With rev-vdW-DF2, we obtain for tetragonal Ta$_{2}$Pd$_{3}$Ag (space group P4mm) a calculated band gap of 0.0 eV.
With HSEsol, we obtain for orthorhombic MgZr$_{3}$Pt$_{2}$PdAl$_{2}$ (space group Amm2) a density of states within about 0.2 eV of the Fermi level of 0.319 states/eV per atom.
With MACE-MPA-0 (machine-learned potential), we obtain for rhombohedral PbSn$_{4}$S$_{5}$ (space group R$\bar{3}$m) a lowest optical phonon at the zone centre (negative if imaginary) of -34.26 cm⁻¹.
Calculations on tetragonal Sc$_{3}$MgAg$_{2}$ (space group P4/mmm) with DFT-PBEsol yield a lowest optical phonon at the zone centre (negative if imaginary) of 75.44 cm⁻¹.
With DFT (LDA), we obtain for rhombohedral Y$_{2}$PtTe (space group R3m) a density of states within about 0.2 eV of the Fermi level of 0.344 states/eV per atom and a mean Fermi velocity of 3.148 10⁵ m/s.
Calculations on Sc3In3Al2N8 (space group P2/m) (-2% uniaxial strain along [010]) with PET-OMAD-S (machine-learned potential) yield a volume of 11 Å³ per atom.
Calculations on orthorhombic In$_{2}$CuAu (space group Amm2) with MS-B86bl (remark: doubtful: it includes the strain energy of another functional's geometry) yield an energy of formation of 0.0 eV per atom.
With DFT-PBEsol, we obtain for orthorhombic In$_{3}$BP$_{4}$ (space group Amm2) an elastic Debye temperature of 277.6 K.
Calculations on Ba2BN2I (space group R-3m) with DFT (LDA) yield a volume of 25 Å³ per atom.
With DFT-PBEsol, we obtain for hexagonal Mn$_{3}$Sn (space group P6$_{3}$/mmc) a lowest optical phonon at the zone centre (negative if imaginary) of 83.96 cm⁻¹.
With DFT-r2SCAN, we obtain for tetragonal FeGa$_{2}$S$_{4}$ (space group P$\bar{4}$2m) (remark: not the ground state; without LO-TO splitting) a top optical phonon of 350 cm⁻¹.
With DFT-r2SCAN, we obtain for A15 Ta$_{3}$Sn (-1.5% strain applied along the [111] axis) a density of states within about 0.2 eV of the Fermi level of 1.061 states/eV per atom.
Calculations on tetragonal ZrPt$_{2}$Cu (space group I4/mmm) (lattice fixed to that of TiPt$_{2}$Cu) with DFT-r2SCAN yield a density of states within about 0.2 eV of the Fermi level of 0.336 states/eV per atom and a mean Fermi velocity of 6.181 10⁵ m/s.
With LDA+SOC, we obtain for trigonal AuSnAs (space group P3m1) a density of states within about 0.2 eV of the Fermi level of 0.481 states/eV per atom and a mean Fermi velocity of 9.225 10⁵ m/s.
With DFT-r2SCAN, we obtain for purple plague (AuAl$_{2}$) (remark: without LO-TO splitting) a top optical phonon of 263 cm⁻¹.
Calculations on trigonal SnWSSe$_{3}$ (space group P3m1) with DFT-HSE06 (remark: doubtful: it includes the strain energy of another functional's geometry) yield an energy of formation of -0.3 eV per atom.
Calculations on KAgO2 (space group C2/c) (+0.5% biaxial strain in the (001) plane) with DFT-HSE06 yield a calculated band gap of 2.9 eV.
Calculations on Ta2VMnCo2 (space group C2/m) with optB88-vdW yield a calculated band gap of 0.0 eV.
Calculations on trigonal CsKSeS (space group P3m1) with WC yield a volume of 37 Å³ per atom.
With PET-MAD-S 1.6 (machine-learned potential), we obtain for cubic MgPbF$_{6}$ (space group Fm$\bar{3}$m) (remark: without LO-TO splitting) a top optical phonon of 621 cm⁻¹.
With TPSS, we obtain for rhombohedral Cd$_{3}$N$_{2}$ (space group R$\bar{3}$c) a density of states within about 0.2 eV of the Fermi level of 0.133 states/eV per atom.
With r2SCAN+D3(BJ)-ATM, we obtain for NaAlP2S6 (space group C2) an energy of formation of -0.8 eV per atom.
Calculations on TiNbMoPt (space group F-43m) with DFT-PBEsol yield a lowest optical phonon at the zone centre (negative if imaginary) of 150.1 cm⁻¹.
With MACE-MPA-0 (machine-learned potential), we obtain for BiGaO3 (space group Cm) (-1% biaxial strain in the (001) plane) a volume of 14 Å³ per atom.
With rVV10, we obtain for WReS4 (space group P-6m2) an energy of formation of -0.6 eV per atom.
Calculations on tetragonal Cs$_{5}$AgO$_{2}$Te (space group P4/mmm) with GAM yield a bulk modulus of 15 GPa.
Calculations on CoPtCu10 (space group C2/m) with DFT-HSE06 yield a density of states within about 0.4 eV of the Fermi level of 0.232 states/eV per atom, a spin polarisation near the Fermi level of -4.27 % and a largest spin moment on one atom of 2.013 μB.
With LAK, we obtain for triclinic HfZrTiSSe$_{5}$ (space group P1) (remark: doubtful: it includes the strain energy of another functional's geometry) an energy of mixing from Hf2ZrSSe5 and ZrTi2SSe5 in the Cm structure of 4.789 meV/atom.
With DFT-HSE06, we obtain for tetragonal BaSb$_{2}$O$_{6}$ (space group P4/mmm) (remark: doubtful) a calculated band gap of 0.7 eV.
Calculations on tetragonal SrMoIr (space group P4/nmm) with MS-B86bl yield an energy of formation of 0.0 eV per atom.
Calculations on trigonal CdZn$_{5}$Se$_{3}$Te$_{3}$ (space group P3m1) with DFT-PBEsol yield a bulk modulus of 53 GPa.
Calculations on stannite CuZn$_{2}$InS$_{4}$ (space group I$\bar{4}$2m) with DFT-HSE06 yield a volume of 21 Å³ per atom.